DFT results

| Formula | Space group | System | Functional | Remark | Result |
|---|---|---|---|---|---|
| ZnO | P6₃mc | mode I cleavage on (0001), wurtzite, asymmetric cut between planes 1.98 Å apart, Zn outermost on one half, O on the other | HSE06 on r2SCAN geometries | not checked against measurements; may depend on the slab's thickness | relaxed work of separation (both faces together, in the 1×1 cell) 4.38 J/m² |
| TiSi | Pnma | mode I cleavage on (101), FeB-type, b < c < a, cut at an interlayer spacing of 0.38 Å, symmetric Ti termination | RPBE on rescaled r2SCAN geometries | not checked against measurements | relaxed work of separation (both faces together, in the 1×1 cell) 3.97 J/m²; rigid work of separation (both faces together, unrelaxed) 4.64 J/m²; peak traction (in rigid separation, estimated at r2SCAN's peak opening) 28.3 GPa |
| BP | F4̄3m | mode I cleavage on (111), cleavage plane with 1.96 Å layer spacing, B termination opposite P termination, 3.21 × 5.55 Å reconstructed surface cell | PBEsol on rescaled r2SCAN geometries | not checked against measurements; may depend on the slab's thickness | relaxed work of separation (both faces together, for the lowest structure found in r2SCAN) 4.63 J/m² |
| HfB₂ | P6/mmm | mode I cleavage on (0001), AlB₂ structure, interlayer spacing of 1.74 Å at the cleavage plane before separation, one face B-terminated and the other Hf-terminated | r2SCAN | not checked against measurements; r2SCAN probably overstates the clean faces' magnetism | relaxed work of separation (both faces together, in the 1×1 cell) 8.26 J/m²; rigid work of separation (both faces together, unrelaxed) 8.48 J/m²; peak traction (in rigid separation) 52.1 GPa; opening at the peak traction 0.67 Å; rigid work of separation per broken bond 0.75 eV |
| IrAl₃ | P6₃/mmc | mode I cleavage on (0001), Na₃As structure type, 1.24 Å gap between the cut planes, Al termination on both surfaces | PBEsol on rescaled r2SCAN geometries | not checked against measurements; may depend on the slab's thickness | relaxed work of separation (both faces together, in the 1×1 cell) 3.16 J/m² |
| Ir | Fm3̄m | (111) cleavage through a layer of substitutional Pd on Ir sites, Pd coverage 3.91 atoms nm⁻² or 1 per 4 primitive 1×1 cells, no net cell charge, cleavage through a 2.22 Å interlayer gap | r2SCAN | not checked against measurements | relaxed work of separation (both faces together) 4.70 J/m² |
| Pt₂Si | I4/mmm | mode I cleavage on (001), stepped cleavage surface, 5.58 Å × 5.58 Å surface cell | r2SCAN+rVV10 on r2SCAN geometries | not checked against measurements | relaxed work of separation (both faces together, for the lowest structure found in r2SCAN) 3.68 J/m² |
| BaZrO₃ | Pm3̄m | mode I cleavage on (110), cubic perovskite, stepped fracture surface, in-plane cell 5.95 Å × 8.41 Å | r2SCAN+rVV10 on r2SCAN geometries | not checked against measurements | relaxed work of separation (both faces together, for the lowest structure found in r2SCAN) 3.09 J/m² |
| Cu | Fm3̄m | (111) cleavage through a layer of substitutional Ag on Cu sites, Ag coverage 6.03 atoms nm⁻² or 1 per 3 primitive 1×1 cells, no net cell charge, cleavage through a 2.06 Å interlayer gap | r2SCAN | not checked against measurements | relaxed work of separation (both faces together) 2.61 J/m² |
| ScN | Fm3̄m | mode I cleavage on (110), stepped cleavage surface, 4.50 Å × 6.36 Å surface cell | r2SCAN+rVV10 on r2SCAN geometries | not checked against measurements | relaxed work of separation (both faces together, for the lowest structure found in r2SCAN) 4.74 J/m² |
| TaN | P-6m2 | cleavage on the (10-10) plane, WC-type structure, cut between atomic planes 1.70 Å apart, with N outermost on one side and Ta on the other | PBEsol on rescaled r2SCAN geometries | not checked against measurements; the clean faces are a reconstruction, which may need heat to form | relaxed work of separation (both faces together, in the 1×1 cell) 4.22 J/m² |
| FePd | P4/mmm | mode I cleavage on (001), L1_0 phase, Fe/Pd terminations, interlayer spacing of 1.86 Å at the cleavage plane | RPBE on rescaled PBEsol geometries | not checked against measurements | relaxed work of separation (both faces together, in the 1×1 cell) 3.34 J/m²; rigid work of separation (both faces together, unrelaxed) 3.39 J/m²; peak traction (in rigid separation, estimated at PBEsol's peak opening) 23.3 GPa |
| HfO₂ | P4₂/nmc | mode I cleavage on (100), tetragonal phase, cleaved across a 1.79 Å interplanar gap, both faces terminated by mixed Hf and O layers | r2SCAN | not checked against measurements; may depend on the slab's thickness | relaxed work of separation (both faces together, in the 1×1 cell) 2.99 J/m² |
| PtSi | Pnma | cleavage on the (001) plane, MnP-type structure, axes b < a < c, cut between atomic planes 0.98 Å apart, with Si outermost on both sides, reconstructed in a cell of 5.61 × 7.22 Å | r2SCAN | not checked against measurements; in r2SCAN the structure is unstable, or nearly so, even before it's strained | relaxed work of separation (both faces together, for the lowest structure found in r2SCAN) 2.78 J/m² |
| GaP | F4̄3m | mode I cleavage on (111), cleaved along a stepped path, lateral cell parameters 7.71 Å, 7.71 Å and 60° | PBEsol on rescaled r2SCAN geometries | not checked against measurements; may depend on the slab's thickness | relaxed work of separation (both faces together, for the lowest structure found in r2SCAN) 2.16 J/m² |
| Zn | P6₃/mmc | mode I cleavage on (112̄0), stepped cleavage surface, 4.52 Å × 9.84 Å surface cell | r2SCAN+rVV10 on r2SCAN geometries | not checked against measurements; may depend on the slab's thickness | relaxed work of separation (both faces together, for the lowest structure found in r2SCAN) 2.07 J/m² |
| AlSb | F4̄3m | mode I cleavage on (111), cleaved between atomic layers 2.67 Å apart, one surface Al-terminated and the other Sb-terminated | PBEsol on rescaled r2SCAN geometries | not checked against measurements; the clean faces are a reconstruction, which may need heat to form; may depend on the slab's thickness | relaxed work of separation (both faces together, in the 1×1 cell) 1.808 J/m² |
| Si | P6₃/mmc | mode I cleavage on (0001), hexagonal-diamond structure, d = 2.37 Å between the planes either side of the cut | HSE06 on r2SCAN geometries | not checked against measurements; may depend on the slab's thickness | relaxed work of separation (both faces together, in the 1×1 cell) 3.28 J/m² |
| NiGa | Pm-3m | cleavage on the (111) plane, cut between atomic planes 0.83 Å apart, with Ga outermost on one side and Ni on the other | RPBE on rescaled r2SCAN geometries | not checked against measurements | relaxed work of separation (both faces together, in the 1×1 cell) 2.30 J/m²; rigid work of separation (both faces together, unrelaxed) 2.74 J/m²; peak traction (in rigid separation, estimated at r2SCAN's peak opening) 16.3 GPa |
| Rh₂Si | Pnma | mode I cleavage on (001), Co₂Si prototype, lattice parameters b < a < c, cut across a 0.80 Å interplanar gap, each side ending in Rh | PBEsol on rescaled r2SCAN geometries | not checked against measurements; may be of another magnetic state | relaxed work of separation (both faces together, in the 1×1 cell) 5.04 J/m²; rigid work of separation (both faces together, unrelaxed) 5.24 J/m²; peak traction (in rigid separation, estimated at r2SCAN's peak opening) 32.0 GPa |
| Co | P63/mmc | cleavage through a sheet of Au on Co sites in the (0001) plane, 4.78 Au per nm² or 1 per 4 primitive cells of the plane, neutral cell, cut between atomic planes 1.98 Å apart | r2SCAN on rescaled PBEsol geometries | not checked against measurements | relaxed work of separation (both faces together) 3.43 J/m² |
| TiAl₃ | I4/mmm | mode I cleavage on (101), D0_22, non-planar stepped separation, surface cell a = 5.06 Å, b = 7.40 Å, γ = 73° | RPBE on rescaled r2SCAN geometries | not checked against measurements; may be of another magnetic state | relaxed work of separation (both faces together, for the lowest structure found in r2SCAN) 3.23 J/m² |